ωB97M-V//ωB97X-D3(BJ) gives the gas-phase dissociative ionization e⁻ + MnCp(CO)2(NCMe) → MnCp(CO)(NCMe)⁺ + CO + 2 e⁻ (NCMe: acetonitrile) (remark: not checked against measurements; far from the other functionals; a ground state's spin is unsure) a thermochemical threshold energy at 0 K of 6.54 eV. PBE0-D3(BJ)//ωB97X-D3(BJ) gives the gas-phase dissociative electron attachment e⁻ + GaMe2(iPr-amd) → GaMe(iPr-amd) + CH3⁻ (iPr-amd: N,N'-diisopropylacetamidinato) (remark: not checked against measurements) a thermochemical threshold energy at 0 K of 3.32 eV.